We ran BEEF-vdW on Ta₅VCN₅ (P3m1, trigonal) and found that its formation energy is -0.92 eV atom⁻¹.